First-principles data

ScWO4 (space group Cmmm) by r2SCAN+U -> maximum local moment m_max 0.45 μ_B, magnetisation μ_0M 0.00 T, energy of the lowest non-ferromagnetic order relative to the ferromagnetic state -2 meV per magnetic atom
LaScPd2Bi2 (space group R3m), temperature: 300 by r2SCAN meta-GGA -> c-axis κ_lat at room temperature from first-principles Boltzmann transport (r²SCAN) 2.06 W/m-K